| compound | case | functional | remark | V$_{rel}$ (q = 0) [Å³] | formation energy sensitivity to equibiaxial tensile strain in the (001) plane for the defect with charge 0, ∂E$_{form}$/∂ε [meV/%] | slope of defect formation energy vs. axial tensile strain, uniaxial stress in the [100] direction, q = 0 [meV/%] |
|---|---|---|---|---|---|---|
| m-zirconium oxide | La-Cl pair (La$_{\mathrm{Zr}}$–Cl$_{\mathrm{O}}$), most favourable atomic arrangement for each defect charge | DD-r²SCAN | not checked against measurements | 13.9 | -471 | -60 |